* orthorhombic SnSeS(110) surface (space group Imma), 13.3-Å-thick slab: PET-MAD-S 1.6 (machine-learned potential) γ_surf 0.35 J m⁻²
* tetragonal Nb5CN4(110) surface (space group I4/m), 14.8-Å-thick slab: r2SCAN (remark: doubtful: it includes the strain energy of another functional's geometry) γ_surf 1.67 J m⁻²
* Ta2Co (space group I4/mcm), (101) surface, 9.7 Å film: EAM (force field) γ_surf 2.28 J m⁻²
* orthorhombic ordered Mg0.6Zn0.4O(001) surface (space group Immm), 15.1-Å-thick slab: SevenNet-0+D3(BJ) (machine-learned potential) γ_surf 2.04 J m⁻²
* GaP(110) surface, 7.7-Å-thick slab: r2SCAN (remark: doubtful: it includes the strain energy of another functional's geometry) γ_surf 0.90 J m⁻² [measured: surface energy = 0.94 J/m² ((110) face, fracture energy, fracture experiments)]
* orthorhombic Pd5PtGe3(010) surface (space group Amm2), 11.5-Å-thick slab: PBEsol γ_surf 1.54 J m⁻²
* hexagonal Au2AgSn(11-20) surface (space group P-6m2), 4.2-Å-thick slab: PBEsol+D3(BJ) (remark: doubtful: it includes the strain energy of another functional's geometry) γ_surf 1.40 J m⁻²
* Ge2STe (space group Cm), (010) surface, 8.1 Å film: LDA (remark: doubtful: it includes the strain energy of another functional's geometry) γ_surf 0.43 J m⁻²
* tetragonal LaC2 (space group I4/mmm), (001) surface, 13.1 Å film: PBE+D3(BJ) (remark: doubtful: it includes the strain energy of another functional's geometry) γ_surf 1.05 J m⁻²
* monoclinic NaHfGa8(010) surface (space group C2/m), 6.7-Å-thick slab: PBEsol γ_surf 0.72 J m⁻²
* orthorhombic Nb2SC(010) surface (space group Imm2), 4.8-Å-thick slab: BLYP (remark: doubtful: it includes the strain energy of another functional's geometry) γ_surf 1.85 J m⁻²
* trigonal TaNbAsP(11-20) surface (space group P3m1), 6.7-Å-thick slab: PBE γ_surf 2.13 J m⁻²
* hexagonal NbCu(10-10) surface (space group P6_3/mmc), 10.3-Å-thick slab: PBE (remark: doubtful: it includes the strain energy of another functional's geometry) γ_surf 1.35 J m⁻²
* trigonal TiSiC2(11-20) surface (space group P3m1), 9.7-Å-thick slab: r2SCAN (remark: doubtful: it includes the strain energy of another functional's geometry) γ_surf 2.01 J m⁻²
* hexagonal CoNi3(0001) surface (space group P6_3/mmc), 6.0-Å-thick slab: EAM (force field) γ_surf 2.38 J m⁻²
* orthorhombic Mg5ZnO6(010) surface (space group Cmmm), 12.7-Å-thick slab: LDA (remark: doubtful: it includes the strain energy of another functional's geometry) γ_surf 1.16 J m⁻²
* tetragonal HfTa2C3(001) surface (space group I4/mmm), 13.5-Å-thick slab: rev-vdW-DF2 (remark: doubtful: it includes the strain energy of another functional's geometry) γ_surf 1.97 J m⁻²
* orthorhombic SnPbGe2(100) surface (space group Pmn2_1), 4.4-Å-thick slab: LDA (remark: doubtful: it includes the strain energy of another functional's geometry) γ_surf 0.69 J m⁻²
* tetragonal FePdNi2(100) surface (space group I4/mmm), 7.3-Å-thick slab: MACE-MPA-0 (machine-learned potential) γ_surf 2.06 J m⁻²
* tetragonal MnFePdNi(110) surface (space group P4mm), 7.6-Å-thick slab: PBEsol γ_surf 2.03 J m⁻²
* Al2AsP (space group P3m1), (11-20) surface, 7.9 Å film: PBE γ_surf 0.69 J m⁻²
* tetragonal Mg2PtAg(110) surface (space group P4/mmm), 4.4-Å-thick slab: PBEsol γ_surf 1.14 J m⁻²
* trigonal In3PAsSb(11-20) surface (space group P3m1), 6.5-Å-thick slab: PBE (remark: doubtful: it includes the strain energy of another functional's geometry) γ_surf 0.44 J m⁻²
* Mg5SSe3Te (space group Imm2), (100) surface, 8.6 Å film: PBE γ_surf 0.40 J m⁻²